When the 99Ru Mössbauer spectrum of Ru5RhAl6 (Cmmm) is calculated with r2SCAN, the mean isomer shift against Ru metal is -0.40 mm/s. We ran r2SCAN on the 99Ru Mössbauer spectrum of ScRu6Al5 (Immm, #71) and found that its mean isomer shift against Ru metal is -0.36 mm/s. When the 99Ru Mössbauer spectrum of Ta2Ru3Ge (P4/mmm, #123) is calculated with r2SCAN, the mean isomer shift against Ru metal is -0.21 mm/s. We ran r2SCAN+rVV10 on the 99Ru Mössbauer spectrum of RuMo2Te4 (P1, #1) and found that its mean isomer shift against Ru metal is -0.43 mm/s. We ran r2SCAN on the 99Ru Mössbauer spectrum of GdRuO4 (P-1, #2) and found that its mean isomer shift against Ru metal is 0.04 mm/s. We ran r2SCAN on the 99Ru Mössbauer spectrum of RuAl4 (Cm, #8) and found that its mean isomer shift against Ru metal is -0.43 mm/s. When the 99Ru Mössbauer spectrum of Y6NiRu5 (Cmmm, #65) is calculated with r2SCAN, the mean isomer shift against Ru metal is -0.18 mm/s. We ran r2SCAN on the 99Ru Mössbauer spectrum of Y3HfRu4 (P4/mmm) and found that its mean isomer shift against Ru metal is -0.17 mm/s. When the 99Ru Mössbauer spectrum of Zr2Ru12P7 (P-6, #174) is calculated with r2SCAN, the mean isomer shift against Ru metal is -0.40 mm/s. We ran r2SCAN on the 99Ru Mössbauer spectrum of Ta5Ru6Al (Immm, #71) and found that its mean isomer shift against Ru metal is -0.08 mm/s. We ran r2SCAN on the 99Ru Mössbauer spectrum of TiRu3Al2 (P4/mmm, #123) and found that its mean isomer shift against Ru metal is -0.26 mm/s. We ran r2SCAN on the 99Ru Mössbauer spectrum of ScZr2Ru4Ga (R-3m, #166) and found that its mean isomer shift against Ru metal is -0.26 mm/s. We ran r2SCAN on the 99Ru Mössbauer spectrum of Hf3FeRu4 (P4/mmm) and found that its mean isomer shift against Ru metal is -0.14 mm/s. When the 99Ru Mössbauer spectrum of Sc4Ru3Sn (R-3m, #166) is calculated with r2SCAN, the mean isomer shift against Ru metal is -0.14 mm/s. We ran r2SCAN on the 99Ru Mössbauer spectrum of Sr7Ru6O21 (R3, #146) and found that its mean isomer shift against Ru metal is -0.09 mm/s. We ran r2SCAN on the 99Ru Mössbauer spectrum of BiAm3Ru4O14 (R-3m, #166) and found that its mean isomer shift against Ru metal is -0.33 mm/s. We ran r2SCAN on the 99Ru Mössbauer spectrum of Sc6Ru5In (Immm, #71) and found that its mean isomer shift against Ru metal is -0.13 mm/s. We ran r2SCAN on the 99Ru Mössbauer spectrum of Ti4Ru3Rh (Pmmm) and found that its mean isomer shift against Ru metal is 0.02 mm/s. We ran r2SCAN on the 99Ru Mössbauer spectrum of CrRu6Ir2 (C2/m) and found that its mean isomer shift against Ru metal is 0.00 mm/s. We ran r2SCAN on the 99Ru Mössbauer spectrum of Zr5Ru6In (Immm, #71) and found that its mean isomer shift against Ru metal is -0.19 mm/s. When the 99Ru Mössbauer spectrum of Ta2CrRu5B2 (P4/mbm, #127) is calculated with r2SCAN, the mean isomer shift against Ru metal is -0.10 mm/s. When the 99Ru Mössbauer spectrum of Nb2Ru3In (P4/mmm, #123) is calculated with r2SCAN, the mean isomer shift against Ru metal is -0.21 mm/s. We ran r2SCAN on the 99Ru Mössbauer spectrum of CrRu6Ga5 (Immm, #71) and found that its mean isomer shift against Ru metal is -0.50 mm/s. We ran r2SCAN on the 99Ru Mössbauer spectrum of Ti4VRu3 (Pmmm, #47) and found that its mean isomer shift against Ru metal is 0.05 mm/s. When the 99Ru Mössbauer spectrum of Sr2Ru5Ga9 (I4/mmm, #139) is calculated with r2SCAN, the mean isomer shift against Ru metal is -0.58 mm/s. When the 99Ru Mössbauer spectrum of YTi4Ru5 (P4/mmm, #123) is calculated with r2SCAN, the mean isomer shift against Ru metal is 0.00 mm/s. We ran r2SCAN on the 99Ru Mössbauer spectrum of Ba2InRuO6 (P-3m1, #164) and found that its mean isomer shift against Ru metal is 0.03 mm/s. We ran r2SCAN on the 99Ru Mössbauer spectrum of Hf4Ru5Ga (P4/mmm, #123) and found that its mean isomer shift against Ru metal is -0.21 mm/s. When the 99Ru Mössbauer spectrum of Dy2Ru3Ge5 (Ibam, #72) is calculated with r2SCAN, the mean isomer shift against Ru metal is -0.44 mm/s. When the 99Ru Mössbauer spectrum of Sc2NbRu3 (Cmmm, #65) is calculated with r2SCAN, the mean isomer shift against Ru metal is -0.06 mm/s. When the 99Ru Mössbauer spectrum of RuCl2F5 (P-1, #2) is calculated with r2SCAN+rVV10, the mean isomer shift against Ru metal is -0.13 mm/s.